Computed values

crystal, space group, method, magnetic moment [μB/atom]
ThCoC2, Amm2, DFT-r2SCAN, 0.00
orthorhombic Pd4CuGa, "Cmmm, orthorhombic", DFT-r2SCAN, 0.00
orthorhombic Tl2MgTe2, "Ibam, orthorhombic", DFT-r2SCAN, 0.00
orthorhombic Zn2VN3, "Cmc21, orthorhombic", DFT-r2SCAN, 0.00